Si-C bond-breaking step in wet etching of low-k SiCOH (modeled by the Si(OH)3-CH3 cluster) by aqueous HF2⁻, 3 further explicit waters, etchant at 1 mol/L, associative path; ωB97M-V/SMD//B3LYP-D4 (remark: this method missed its lab check); Gibbs energy of the reactant complex relative to the separated reactants (25 °C) 10.7 kJ/mol; Gibbs energy of the first transition state relative to the separated reactants (Si-F forms, 25 °C) 69.2 kJ/mol; Gibbs energy of the intermediate relative to the separated reactants (adduct, 25 °C) 40.5 kJ/mol; Gibbs energy of the second transition state relative to the separated reactants (Si-C breaks and H transfer, 25 °C) 148.9 kJ/mol; Gibbs energy of the product complex relative to the separated reactants (25 °C) -93.7 kJ/mol
aqueous-phase Si–N bond cleavage by H2O in the silicon nitride model cluster Si(NH2)2(OH)-NHSiH3, 3 further explicit waters, in pure water, associative path; r2SCAN-D4/SMD//B3LYP-D4 (remark: this method missed its lab check); Gibbs energy of the reactant complex relative to the separated reactants (25 °C) 13.6 kJ/mol; Gibbs energy of the first transition state relative to the separated reactants (Si-O forms, 25 °C) 52.8 kJ/mol; Gibbs energy of the first intermediate relative to the separated reactants (adduct, 25 °C) 47.5 kJ/mol; Gibbs energy of the second intermediate relative to the separated reactants (adduct, 25 °C) -11.4 kJ/mol; Gibbs energy of the third transition state relative to the separated reactants (H transfer, 25 °C) 11.1 kJ/mol; Gibbs energy of the third intermediate relative to the separated reactants (adduct, 25 °C) 13.0 kJ/mol
the aqueous cleavage of the Zn-O bond of Zn(OH)(H2O)2-OZn(OH)(H2O)2 (a cluster model of an oxide of In, Ga, Zn or Sn, such as IGZO or ITO) by HF, 3 further explicit waters, etchant at 1 mol/L, a path on which the metal first binds the new group; ωB97M-V/SMD//B3LYP-D4 (remark: this method missed its lab check; includes the metal's uptake of water; the metal may hold too few waters; forms with a further bridge, which can be much lower, were left out); Gibbs energy of the reactant complex relative to the separated reactants (25 °C) -30.3 kJ/mol; Gibbs energy of the first transition state relative to the separated reactants (Zn-F forms, 25 °C) -18.8 kJ/mol; Gibbs energy of the intermediate relative to the separated reactants (with the bond whole and a new group other than water on the metal, 25 °C) -33.0 kJ/mol; Gibbs energy of the second transition state relative to the separated reactants (Zn-O breaks, 25 °C) -2.0 kJ/mol; Gibbs energy of the product complex relative to the separated reactants (25 °C) -22.1 kJ/mol
aqueous Si-Ge scission with OH⁻ as the etching species (SiH2(OH)-Ge(GeH3)3 cluster for SiGe), 3 further explicit waters, etchant at 1 mol/L, associative path; ωB97M-V/SMD//B3LYP-D4 (remark: this method missed its lab check); Gibbs energy of the reactant complex relative to the separated reactants (25 °C) -12.0 kJ/mol; Gibbs energy of the first transition state relative to the separated reactants (Si-O forms, 25 °C) 41.2 kJ/mol; Gibbs energy of the first intermediate relative to the separated reactants (adduct, 25 °C) 9.3 kJ/mol; Gibbs energy of the second transition state relative to the separated reactants (Si-Ge breaks, 25 °C) 19.1 kJ/mol; Gibbs energy of the second intermediate relative to the separated reactants (with the bond broken and a new group on the center, 25 °C) -55.1 kJ/mol; Gibbs energy of the third transition state relative to the separated reactants (H transfer, 25 °C) -20.1 kJ/mol
the aqueous cleavage of the Si-N bond of Si(OSiH3)2(OH)-NHSiH3 (a cluster model of silicon oxynitride) by F⁻, 3 further explicit waters, etchant at 1 mol/L, associative path; PBE0-D3(BJ)/SMD//B3LYP-D4 (remark: this method missed its lab check); Gibbs energy of the reactant complex relative to the separated reactants (25 °C) 20.3 kJ/mol; Gibbs energy of the first transition state relative to the separated reactants (Si-F forms, 25 °C) 44.9 kJ/mol; Gibbs energy of the first intermediate relative to the separated reactants (adduct, 25 °C) 31.0 kJ/mol; Gibbs energy of the second transition state relative to the separated reactants (H transfer, 25 °C) 64.3 kJ/mol; Gibbs energy of the second intermediate relative to the separated reactants (adduct, 25 °C) 59.6 kJ/mol; Gibbs energy of the third transition state relative to the separated reactants (H transfer, 25 °C) 59.9 kJ/mol
acidic hydrolysis of SiH(SiH3)2–F (a cluster model for Si after halogen-based etching) at its Si–F bond by H3O⁺ in water, 3 further explicit waters, etchant at 1 mol/L, associative path; PBE0-D3(BJ)/SMD//B3LYP-D4 (remark: this method missed its lab check; probably too high, as the hydronium must stay beside the bond); Gibbs energy of the reactant complex relative to the separated reactants (25 °C) 31.3 kJ/mol; Gibbs energy of the intermediate relative to the separated reactants (adduct, 25 °C) 62.8 kJ/mol; Gibbs energy of the second transition state relative to the separated reactants (Si-F breaks and 2 H transfers, 25 °C) 87.0 kJ/mol; Gibbs energy of the product complex relative to the separated reactants (25 °C) 55.7 kJ/mol
aqueous cleavage of the Ga-O bond of [Ga(OH)3-OSi(OH)3]⁻ (a cluster model of a silicate of Ga) by water, 3 further explicit waters, in pure water, hydrolysis; ωB97M-V/C-PCM//B3LYP-D4 (remark: this method missed its lab check; includes the metal's uptake of water; the metal may hold too few waters; forms with a further bridge, which can be much lower, were left out); Gibbs energy of the reactant complex relative to the separated reactants (25 °C) -9.7 kJ/mol; Gibbs energy of the transition state relative to the separated reactants (Ga-O breaks, 25 °C) 68.0 kJ/mol; Gibbs energy of the product complex relative to the separated reactants (25 °C) 5.2 kJ/mol
aqueous cleavage of the Si-N bond of Si(NHSiH3)3-NH2 (a cluster model of silicon nitride) by H2O2 (keeping its O-O bond), 3 further explicit waters, etchant at 1 mol/L, associative path; r2SCAN-D4/SMD//B3LYP-D4 (remark: this method missed its lab check); Gibbs energy of the reactant complex relative to the separated reactants (25 °C) 15.5 kJ/mol; Gibbs energy of the first transition state relative to the separated reactants (Si-O forms, 25 °C) 44.2 kJ/mol; Gibbs energy of the intermediate relative to the separated reactants (adduct, 25 °C) 5.2 kJ/mol; Gibbs energy of the second transition state relative to the separated reactants (Si-N breaks, 25 °C) 11.6 kJ/mol; Gibbs energy of the product complex relative to the separated reactants (25 °C) -32.5 kJ/mol
nucleophilic cleavage of the Si–Cl bond in SiH(SiH3)2–Cl (a cluster model for Si following a halogen etch) by the F⁻ anion in aqueous media, 3 further explicit waters, etchant at 1 mol/L, associative path; DLPNO-CCSD(T)/CBS//B3LYP-D4 plus ωB97M-V/SMD solvation (remark: this method missed its lab check); Gibbs energy of the reactant complex relative to the separated reactants (25 °C) 36.0 kJ/mol; Gibbs energy of the intermediate relative to the separated reactants (adduct, 25 °C) -26.4 kJ/mol; Gibbs energy of the product complex relative to the separated reactants (25 °C) -30.7 kJ/mol
the aqueous oxidation of the Ga-P bond of Ga(OH)2(H2O)-PH2 (a cluster model of GaP) by HO2⁻, 3 further explicit waters, etchant at 1 mol/L, multistep oxidation; r2SCAN-D4/SMD//B3LYP-D4 (remark: this method missed its lab check; includes the metal's uptake of water; the metal may hold too few waters); Gibbs energy of the reactant complex relative to the separated reactants (25 °C) -54.2 kJ/mol; Gibbs energy of the first transition state relative to the separated reactants (P-O forms and O-O breaks, 25 °C) 2.7 kJ/mol; Gibbs energy of the first intermediate relative to the separated reactants (with the bond whole and no new group other than water on the metal after the oxidant has split, 25 °C) -314.3 kJ/mol; Gibbs energy of the second transition state relative to the separated reactants (2 H transfers, 25 °C) -320.3 kJ/mol; Gibbs energy of the second intermediate relative to the separated reactants (with the bond whole and no new group other than water on the metal after the oxidant has split, 25 °C) -381.6 kJ/mol; Gibbs energy of the third transition state relative to the separated reactants (Ga-O forms, Ga-P breaks and 2 H transfers, 25 °C) -329.1 kJ/mol
nucleophilic cleavage of the Si–Cl bond in Si(SiH3)3–Cl (a cluster model for Si following a halogen etch) by the F⁻ anion in aqueous media, 1 further explicit water, etchant at 1 mol/L, associative path; PBE0-D3(BJ)/SMD//B3LYP-D4 (remark: this method missed its lab check; with so few waters the separated reactants lie too high, so the etchant seems too reactive); Gibbs energy of the reactant complex relative to the separated reactants (25 °C) 26.4 kJ/mol; Gibbs energy of the intermediate relative to the separated reactants (adduct, 25 °C) -53.7 kJ/mol; Gibbs energy of the product complex relative to the separated reactants (25 °C) -60.0 kJ/mol
attack of two HF molecules in water that cleaves the Zr–O bond of Zr(OH)3-OZr(OH)3 (a molecular model of ZrO2), 3 further explicit waters, etchant at 1 mol/L, its parts already together, a path on which the metal first binds the new group; ωB97M-V/C-PCM//B3LYP-D4 (remark: this method missed its lab check; includes the metal's uptake of water; the metal may hold too few waters; forms with a further bridge, which can be much lower, were left out); Gibbs energy of the reactant complex relative to the separated reactants (25 °C) -101.1 kJ/mol; Gibbs energy of the first transition state relative to the separated reactants (Zr-F forms and H transfer, 25 °C) -96.6 kJ/mol; Gibbs energy of the first intermediate relative to the separated reactants (with the bond whole and a new group other than water on the metal, 25 °C) -181.0 kJ/mol; Gibbs energy of the second transition state relative to the separated reactants (Zr-F forms and 2 H transfers, 25 °C) -138.2 kJ/mol; Gibbs energy of the second intermediate relative to the separated reactants (with the bond whole and a new group other than water on the metal, 25 °C) -231.8 kJ/mol; Gibbs energy of the third transition state relative to the separated reactants (2 H transfers, 25 °C) -167.4 kJ/mol
the aqueous cleavage of the B-O bond of B(OH)2-OB(OH)2 (a cluster model of B2O3) by acid hydrolysis with H3O⁺, 3 further explicit waters, etchant at 1 mol/L, associative path; r2SCAN-D4/SMD//B3LYP-D4 (remark: this method missed its lab check; probably too high, as the hydronium must stay beside the bond); Gibbs energy of the reactant complex relative to the separated reactants (25 °C) 23.0 kJ/mol; Gibbs energy of the first transition state relative to the separated reactants (B-O forms, 25 °C) 58.4 kJ/mol; Gibbs energy of the first intermediate relative to the separated reactants (adduct, 25 °C) 49.1 kJ/mol; Gibbs energy of the second transition state relative to the separated reactants (H transfer, 25 °C) 52.0 kJ/mol; Gibbs energy of the second intermediate relative to the separated reactants (adduct, 25 °C) 54.3 kJ/mol; Gibbs energy of the third transition state relative to the separated reactants (B-O breaks and H transfer, 25 °C) 58.1 kJ/mol
the aqueous cleavage of the Ge-O bond of GeH(GeH3)2-OH (a cluster model of germanium) by HCl, 3 further explicit waters, etchant at 1 mol/L, its parts already together, associative path; LC-ωPBE-D3(BJ)/SMD//B3LYP-D4 (remark: this method missed its lab check); Gibbs energy of the reactant complex relative to the separated reactants (25 °C) 5.7 kJ/mol; Gibbs energy of the first transition state relative to the separated reactants (Ge-Cl forms and 2 H transfers, 25 °C) 18.9 kJ/mol; Gibbs energy of the intermediate relative to the separated reactants (adduct, 25 °C) -6.9 kJ/mol; Gibbs energy of the product complex relative to the separated reactants (25 °C) -7.9 kJ/mol
Al–O bond cleavage in AlF2(H2O)-OAl(OH)2(H2O) (a cluster model of Al2O3) by F⁻ in aqueous solution, 3 further explicit waters, etchant at 1 mol/L, a path on which the metal first binds the new group; ωB97M-V/C-PCM//B3LYP-D4 (remark: this method missed its lab check; includes the metal's uptake of water; the metal may hold too few waters; forms with a further bridge, which can be much lower, were left out); Gibbs energy of the reactant complex relative to the separated reactants (25 °C) -36.5 kJ/mol; Gibbs energy of the first transition state relative to the separated reactants (Al-F forms and H transfer, 25 °C) -5.0 kJ/mol; Gibbs energy of the intermediate relative to the separated reactants (with the bond whole and a new group other than water on the metal, 25 °C) -77.8 kJ/mol; Gibbs energy of the second transition state relative to the separated reactants (Al-O breaks, 25 °C) -39.2 kJ/mol; Gibbs energy of the product complex relative to the separated reactants (25 °C) -51.9 kJ/mol
ethylenediamine-assisted hydrolysis of the Si–N bond in the silicon nitride cluster model Si(NHSiH3)2(OH)-NHSiH3 in aqueous solution, 3 further explicit waters, etchant at 1 mol/L, associative path; PBE0-D3(BJ)/SMD//B3LYP-D4 (remark: this method missed its lab check); Gibbs energy of the reactant complex relative to the separated reactants (25 °C) 5.4 kJ/mol; Gibbs energy of the first transition state relative to the separated reactants (Si-O forms, 25 °C) 66.5 kJ/mol; Gibbs energy of the first intermediate relative to the separated reactants (adduct, 25 °C) 57.5 kJ/mol; Gibbs energy of the second intermediate relative to the separated reactants (adduct, 25 °C) 47.3 kJ/mol; Gibbs energy of the third transition state relative to the separated reactants (H transfer, 25 °C) 59.8 kJ/mol; Gibbs energy of the third intermediate relative to the separated reactants (adduct, 25 °C) 35.2 kJ/mol
cleavage of the Sc–N bond by HF in water for the Sc(OH)2(H2O)-NHSc(OH)2(H2O) cluster model of ScN, 3 further explicit waters, etchant at 1 mol/L, a path on which the metal first binds the new group; r2SCAN-D4/SMD//B3LYP-D4 (remark: this method missed its lab check; includes the metal's uptake of water; the metal may hold too few waters; forms with a further bridge, which can be much lower, were left out); Gibbs energy of the reactant complex relative to the separated reactants (25 °C) -91.4 kJ/mol; Gibbs energy of the first transition state relative to the separated reactants (Sc-F forms, 25 °C) -47.4 kJ/mol; Gibbs energy of the intermediate relative to the separated reactants (with the bond whole and a new group other than water on the metal, 25 °C) -112.0 kJ/mol; Gibbs energy of the second transition state relative to the separated reactants (Sc-N breaks and H transfer, 25 °C) -55.5 kJ/mol; Gibbs energy of the product complex relative to the separated reactants (25 °C) -150.3 kJ/mol
the aqueous cleavage of the Sn-O bond of Sn(OH)2F-OSn(OH)3 (a cluster model of SnO2) by OH⁻, 3 further explicit waters, etchant at 1 mol/L, hydrolysis; LC-ωPBE-D3(BJ)/SMD//B3LYP-D4 (remark: this method missed its lab check; includes the metal's uptake of water; the metal may hold too few waters; forms with a further bridge, which can be much lower, were left out); Gibbs energy of the reactant complex relative to the separated reactants (25 °C) -147.7 kJ/mol; Gibbs energy of the transition state relative to the separated reactants (Sn-O breaks, 25 °C) -100.4 kJ/mol; Gibbs energy of the product complex relative to the separated reactants (25 °C) -126.6 kJ/mol
Si–Ge bond cleavage by aqueous OH⁻ in Si(OSiH3)(GeH3)2-GeH3 (a cluster model of SiGe beneath its native oxide), 3 further explicit waters, etchant at 1 mol/L, associative path; ωB97M-V/SMD//B3LYP-D4 (remark: this method missed its lab check); Gibbs energy of the reactant complex relative to the separated reactants (25 °C) 34.5 kJ/mol; Gibbs energy of the first intermediate relative to the separated reactants (adduct, 25 °C) 2.1 kJ/mol; Gibbs energy of the second transition state relative to the separated reactants (Si-Ge breaks, 25 °C) 3.8 kJ/mol; Gibbs energy of the second intermediate relative to the separated reactants (with the bond broken and a new group on the center, 25 °C) -16.6 kJ/mol; Gibbs energy of the third transition state relative to the separated reactants (H transfer, 25 °C) -5.4 kJ/mol; Gibbs energy of the product complex relative to the separated reactants (25 °C) -95.5 kJ/mol
cleavage of the Si–Ge bond by HF in water for the SiF3-GeH3 cluster model of SiGe, 3 further explicit waters, etchant at 1 mol/L, associative path; DLPNO-CCSD(T)/CBS//B3LYP-D4 plus ωB97M-V/SMD solvation (remark: this method missed its lab check); Gibbs energy of the reactant complex relative to the separated reactants (25 °C) 36.5 kJ/mol; Gibbs energy of the first transition state relative to the separated reactants (Si-F forms and 2 H transfers, 25 °C) 46.9 kJ/mol; Gibbs energy of the first intermediate relative to the separated reactants (adduct, 25 °C) 15.5 kJ/mol; Gibbs energy of the second transition state relative to the separated reactants (Si-Ge breaks, 25 °C) 93.4 kJ/mol; Gibbs energy of the second intermediate relative to the separated reactants (with the bond broken and a new group on the center, 25 °C) 70.6 kJ/mol; Gibbs energy of the third transition state relative to the separated reactants (Si-O forms and 2 H transfers, 25 °C) 80.4 kJ/mol
the aqueous cleavage of the Si-N bond of Si(NHSiH3)(NH2)2-NHSiH3 (a cluster model of silicon nitride) by F⁻, 3 further explicit waters, etchant at 1 mol/L, associative path; PBE0-D3(BJ)/SMD//B3LYP-D4 (remark: this method missed its lab check); Gibbs energy of the reactant complex relative to the separated reactants (25 °C) 18.5 kJ/mol; Gibbs energy of the first transition state relative to the separated reactants (Si-F forms, 25 °C) 57.8 kJ/mol; Gibbs energy of the first intermediate relative to the separated reactants (adduct, 25 °C) 43.8 kJ/mol; Gibbs energy of the second intermediate relative to the separated reactants (adduct, 25 °C) 71.7 kJ/mol; Gibbs energy of the third transition state relative to the separated reactants (Si-N breaks, 25 °C) 83.0 kJ/mol; Gibbs energy of the product complex relative to the separated reactants (25 °C) 21.3 kJ/mol
the aqueous cleavage of the Si-H bond of SiH(SiH3)2-H (a cluster model of silicon) by water (helped by HF), 3 further explicit waters, etchant at 1 mol/L, associative path; DLPNO-CCSD(T)/CBS//B3LYP-D4 plus ωB97M-V/SMD solvation (remark: this method missed its lab check); Gibbs energy of the reactant complex relative to the separated reactants (25 °C) 34.7 kJ/mol; Gibbs energy of the first transition state relative to the separated reactants (Si-O forms and H transfer, 25 °C) 149.9 kJ/mol; Gibbs energy of the intermediate relative to the separated reactants (adduct, 25 °C) 141.5 kJ/mol; Gibbs energy of the product complex relative to the separated reactants (25 °C) -12.8 kJ/mol
aqueous oxidation of the Si-Sb bond of SiH2(OH)-SbH2 (a cluster model of antimony-doped silicon) by HO2⁻, 3 further explicit waters, etchant at 1 mol/L, multistep oxidation; PBE0-D3(BJ)/SMD//B3LYP-D4 (remark: this method missed its lab check); Gibbs energy of the reactant complex relative to the separated reactants (25 °C) -14.8 kJ/mol; Gibbs energy of the first transition state relative to the separated reactants (Si-O forms, 25 °C) 25.4 kJ/mol; Gibbs energy of the intermediate relative to the separated reactants (adduct, 25 °C) -6.3 kJ/mol; Gibbs energy of the second transition state relative to the separated reactants (Sb-O forms, Si-Sb breaks and O-O breaks, 25 °C) 13.0 kJ/mol; Gibbs energy of the product complex relative to the separated reactants (25 °C) -402.0 kJ/mol
cleavage of the Si–O bond by H3PO4 in water for the Si(OH)2F-OSiH3 cluster model of SiO2, 3 further explicit waters, etchant at 1 mol/L, associative path; ωB97M-V/C-PCM//B3LYP-D4 (remark: this method missed its lab check); Gibbs energy of the reactant complex relative to the separated reactants (25 °C) 13.5 kJ/mol; Gibbs energy of the first transition state relative to the separated reactants (Si-O forms, 25 °C) 30.9 kJ/mol; Gibbs energy of the intermediate relative to the separated reactants (adduct, 25 °C) 34.0 kJ/mol; Gibbs energy of the second transition state relative to the separated reactants (Si-O breaks and H transfer, 25 °C) 73.3 kJ/mol; Gibbs energy of the product complex relative to the separated reactants (25 °C) 22.7 kJ/mol
aqueous cleavage of the Si-O bond of Si(CH3)2(CH2OC(O)(C(CH3)(=CH2)))-OCH3 by acid hydrolysis with H3O⁺, 3 further explicit waters, etchant at 1 mol/L, associative path; ωB97M-V/SMD//B3LYP-D4 (remark: this method missed its lab check); Gibbs energy of the reactant complex relative to the separated reactants (25 °C) 21.1 kJ/mol; Gibbs energy of the first transition state relative to the separated reactants (Si-O forms and H transfer, 25 °C) 52.6 kJ/mol; Gibbs energy of the intermediate relative to the separated reactants (adduct, 25 °C) 50.5 kJ/mol; Gibbs energy of the second transition state relative to the separated reactants (Si-O breaks and H transfer, 25 °C) 55.6 kJ/mol; Gibbs energy of the product complex relative to the separated reactants (25 °C) 19.6 kJ/mol
the aqueous oxidation of the Si-Si bond of SiH2(OH)-Si(OH)3 (a cluster model of silicon) by peracetic acid, 3 further explicit waters, etchant at 1 mol/L, multistep oxidation; r2SCAN-D4/SMD//B3LYP-D4 (remark: this method missed its lab check); Gibbs energy of the reactant complex relative to the separated reactants (25 °C) 2.4 kJ/mol; Gibbs energy of the first transition state relative to the separated reactants (Si-O forms, 25 °C) 61.5 kJ/mol; Gibbs energy of the intermediate relative to the separated reactants (with the bond whole, 25 °C) 42.3 kJ/mol; Gibbs energy of the second transition state relative to the separated reactants (Si-O forms, Si-Si breaks and O-O breaks, 25 °C) 35.4 kJ/mol; Gibbs energy of the product complex relative to the separated reactants (25 °C) -572.8 kJ/mol
the aqueous cleavage of the Si-O bond of Si(OH)2F-OSi(OH)3 (a cluster model of SiO2) by water (helped by acetic acid), 3 further explicit waters, etchant at 1 mol/L, associative path; PBE0-D3(BJ)/SMD//B3LYP-D4 (remark: this method missed its lab check); Gibbs energy of the reactant complex relative to the separated reactants (25 °C) -8.2 kJ/mol; Gibbs energy of the first transition state relative to the separated reactants (Si-O forms, 25 °C) 33.2 kJ/mol; Gibbs energy of the first intermediate relative to the separated reactants (adduct, 25 °C) 27.7 kJ/mol; Gibbs energy of the second transition state relative to the separated reactants (2 H transfers, 25 °C) 50.8 kJ/mol; Gibbs energy of the second intermediate relative to the separated reactants (adduct, 25 °C) 43.5 kJ/mol; Gibbs energy of the third transition state relative to the separated reactants (Si-O breaks, 25 °C) 50.5 kJ/mol
acidic Ga–P hydrolysis (cluster: Ga(OH)2(H2O)-PH2, model for: GaP, etchant: aq. H3O⁺), 1 further explicit water, etchant at 1 mol/L, hydrolysis; LC-ωPBE-D3(BJ)/SMD//B3LYP-D4 (remark: this method missed its lab check; includes the metal's uptake of water; the metal may hold too few waters; with so few waters the separated reactants lie too high, so the etchant seems too reactive); Gibbs energy of the reactant complex relative to the separated reactants (25 °C) -18.9 kJ/mol; Gibbs energy of the first transition state relative to the separated reactants (H transfer, 25 °C) 30.1 kJ/mol; Gibbs energy of the intermediate relative to the separated reactants (with the bond whole and no new group other than water on the metal, 25 °C) -19.2 kJ/mol; Gibbs energy of the product complex relative to the separated reactants (25 °C) -9.5 kJ/mol
aqueous Ge-Sn scission with OH⁻ as the etching species (GeH3-SnH3 cluster for GeSn), 3 further explicit waters, etchant at 1 mol/L, direct path with no adduct; DLPNO-CCSD(T)/CBS//B3LYP-D4 plus ωB97M-V/SMD solvation (remark: this method missed its lab check); Gibbs energy of the reactant complex relative to the separated reactants (25 °C) 31.6 kJ/mol; Gibbs energy of the first transition state relative to the separated reactants (Ge-O forms and Ge-Sn breaks, 25 °C) 82.8 kJ/mol; Gibbs energy of the intermediate relative to the separated reactants (with the bond broken and a new group on the center, 25 °C) 58.7 kJ/mol; Gibbs energy of the second transition state relative to the separated reactants (H transfer, 25 °C) 108.2 kJ/mol; Gibbs energy of the product complex relative to the separated reactants (25 °C) 46.5 kJ/mol
B-O bond-breaking reaction in wet etching of borosilicate glass (modeled as a B(OH)2-OSi(OH)3 cluster) by aqueous HF, 3 further explicit waters, etchant at 1 mol/L, associative path; PBE0-D3(BJ)/SMD//B3LYP-D4 (remark: this method missed its lab check); Gibbs energy of the reactant complex relative to the separated reactants (25 °C) 11.0 kJ/mol; Gibbs energy of the first transition state relative to the separated reactants (B-F forms and H transfer, 25 °C) 47.3 kJ/mol; Gibbs energy of the first intermediate relative to the separated reactants (adduct, 25 °C) 16.9 kJ/mol; Gibbs energy of the second intermediate relative to the separated reactants (adduct, 25 °C) 29.2 kJ/mol; Gibbs energy of the third transition state relative to the separated reactants (B-O breaks, 25 °C) 42.5 kJ/mol; Gibbs energy of the product complex relative to the separated reactants (25 °C) 10.1 kJ/mol
H3PO4-assisted hydrolysis of the Si–N bond in the silicon nitride cluster model Si(NH2)F2-N(SiH3)2 in aqueous solution, 3 further explicit waters, etchant at 1 mol/L, associative path; ωB97M-V/C-PCM//B3LYP-D4 (remark: this method missed its lab check); Gibbs energy of the reactant complex relative to the separated reactants (25 °C) 54.9 kJ/mol; Gibbs energy of the first intermediate relative to the separated reactants (adduct, 25 °C) 12.7 kJ/mol; Gibbs energy of the second intermediate relative to the separated reactants (adduct, 25 °C) -10.4 kJ/mol; Gibbs energy of the third transition state relative to the separated reactants (Si-O forms, 25 °C) 9.6 kJ/mol; Gibbs energy of the third intermediate relative to the separated reactants (adduct, 25 °C) -17.9 kJ/mol; Gibbs energy of the fourth transition state relative to the separated reactants (Si-O breaks and H transfer, 25 °C) -0.6 kJ/mol
HF-induced Si–O scission of Si(NHSiH3)2(OH)-OSiH3 (SiON cluster model) in water, 3 further explicit waters, etchant at 1 mol/L, associative path; r2SCAN-D4/SMD//B3LYP-D4 (remark: this method missed its lab check); Gibbs energy of the reactant complex relative to the separated reactants (25 °C) 29.2 kJ/mol; Gibbs energy of the first transition state relative to the separated reactants (Si-F forms and 2 H transfers, 25 °C) 46.2 kJ/mol; Gibbs energy of the first intermediate relative to the separated reactants (adduct, 25 °C) 34.5 kJ/mol; Gibbs energy of the second intermediate relative to the separated reactants (adduct, 25 °C) 38.0 kJ/mol; Gibbs energy of the third transition state relative to the separated reactants (Si-O breaks, 25 °C) 43.1 kJ/mol; Gibbs energy of the product complex relative to the separated reactants (25 °C) 12.7 kJ/mol